Simulation summary

| compound | space group | system | theory | remark | result |
|---|---|---|---|---|---|
| ZrHf2Ru | P4mm | on the lattice of ZrTa2Ru | r²SCAN | - | density of states within about 0.2 eV of the Fermi level 0.942 states/eV per atom; mean Fermi velocity 4.074 10⁵ m/s; Drude plasma energy (mean over directions) 5.209 eV; Drude plasma energy (in the basal plane) 5.567 eV; Drude plasma energy (along c) 4.404 eV; resistivity times mean free path, ρλ (mean over directions) 8.461 10⁻¹⁶ Ω m² |
| orthorhombic Al4CuIr2Pt | C222 | - | r²SCAN | - | density of states within about 0.2 eV of the Fermi level 0.297 states/eV per atom |
| NbSi4C5 | P3m1 | - | GFN1-xTB (tight binding) | - | density of states within about 0.2 eV of the Fermi level 0.476 states/eV per atom |
| tetragonal AlGa2Ir3 | P4/mmm | +1.5% biaxial strain in the (001) plane | TM | doubtful: the average over energy may be far from the value at the Fermi level itself, and can even change the other way | density of states within about 0.2 eV of the Fermi level 0.485 states/eV per atom |
| tetragonal Ga5HfTi2 | I4mm | - | HSE | - | density of states within about 0.2 eV of the Fermi level 0.431 states/eV per atom |
| trigonal CMo2N2Ti | P3m1 | - | r²SCAN+rVV10 | doubtful: the cells may be in different spin or electronic states, so their differences needn't come from the stated change | density of states within about 0.2 eV of the Fermi level 0.238 states/eV per atom |
| orthorhombic CuMgO2 | Cmme | +3% uniaxial strain along [010], other dimensions held | rev-vdW-DF2 | - | density of states within about 0.2 eV of the Fermi level 0.257 states/eV per atom |
| MoRu2Cu | P4/mmm | - | HSE | - | density of states within about 0.2 eV of the Fermi level 0.341 states/eV per atom; mean Fermi velocity 5.582 10⁵ m/s |
| Pb3Ge2Si | P3m1 | - | GGA-PBEsol | - | density of states within about 0.2 eV of the Fermi level 0.139 states/eV per atom; shear modulus (Hill average) 21.51 GPa; Young's modulus (Hill average) 55.37 GPa; elastic constant C11 75.85 GPa; elastic constant C12 30.35 GPa; elastic constant C13 24.28 GPa |
| rhombohedral Ag2SrZn | R3m | - | AM05 | - | density of states within about 0.2 eV of the Fermi level 0.426 states/eV per atom; mean Fermi velocity 7.674 10⁵ m/s |
| tetragonal NbPd3Zn2 | P4/mmm | - | GAM | - | density of states within about 0.2 eV of the Fermi level 0.452 states/eV per atom |
| rhombohedral Ni3Pt2 | R-3m | - | optB88-vdW | - | density of states within about 0.2 eV of the Fermi level 1.509 states/eV per atom; spin polarisation near the Fermi level -67.13 %; largest spin moment on one atom 0.698 μB |
| Fe8Ga | I4/mmm | - | GGA-PBEsol | - | density of states within about 0.2 eV of the Fermi level 0.986 states/eV per atom; spin polarisation near the Fermi level 19.00 %; shear modulus (Hill average) 97.67 GPa; Young's modulus (Hill average) 249.9 GPa; elastic constant C11 252.9 GPa; elastic constant C12 153.0 GPa |
| tetragonal MoNi2Pt | I4/mmm | - | GGA-PBEsol | - | density of states within about 0.2 eV of the Fermi level 0.798 states/eV per atom; mean Fermi velocity 3.476 10⁵ m/s; shear modulus (Hill average) 105.6 GPa; Young's modulus (Hill average) 280.3 GPa; elastic constant C11 390.1 GPa; elastic constant C12 226.4 GPa |
| orthorhombic Ga2Se2Te | Immm | - | GGA-PBEsol | doubtful | density of states within about 0.2 eV of the Fermi level 0.393 states/eV per atom |
| cubic GePt2Si | Fm-3m | on the lattice of Ru2GeSi | WC | - | density of states within about 0.2 eV of the Fermi level 0.308 states/eV per atom; mean Fermi velocity 10.05 10⁵ m/s |
| rhombohedral C2NbTa2 | R-3m | on the lattice of NbV2C2 | vdW-DF3-opt1 | - | density of states within about 0.2 eV of the Fermi level 0.297 states/eV per atom |
| hexagonal MoN4RuTi2 | P-6m2 | - | r²SCAN+SOC | - | density of states within about 0.2 eV of the Fermi level 0.548 states/eV per atom |
| tetragonal C2CuLi | P4/mmm | - | GGA-PBEsol | - | density of states within about 0.2 eV of the Fermi level 0.057 states/eV per atom; shear modulus (Hill average) 27.08 GPa; Young's modulus (Hill average) 70.01 GPa; elastic constant C11 62.00 GPa; elastic constant C12 6.88 GPa; elastic constant C13 1.58 GPa |
| tetragonal CrMnTa2 | P4/mmm | - | HSE | - | density of states within about 0.2 eV of the Fermi level 0.659 states/eV per atom; mean Fermi velocity 4.392 10⁵ m/s |
| orthorhombic CoIrSi2 | Pmn21 | on the lattice of IrPdSi2 | HSE | - | density of states within about 0.2 eV of the Fermi level 0.515 states/eV per atom |
| tetragonal BaCuGe2Sn | I4mm | - | r²SCAN+SOC | - | density of states within about 0.2 eV of the Fermi level 0.260 states/eV per atom |
| trigonal AlGa3P2Sb2 | P3m1 | +2% uniaxial strain along [11-20], other dimensions held | optPBE-vdW | - | density of states within about 0.2 eV of the Fermi level 0.060 states/eV per atom; energy relative to the unstrained cell 2.894 meV/atom; uniaxial stress, positive in tension 1.849 GPa |
| cubic BaSr | Pm-3m | - | GGA-PBEsol | - | density of states within about 0.2 eV of the Fermi level 1.364 states/eV per atom; mean Fermi velocity 2.731 10⁵ m/s; Drude plasma energy (mean over directions) 2.524 eV; resistivity times mean free path, ρλ (mean over directions) 30.07 10⁻¹⁶ Ω m² |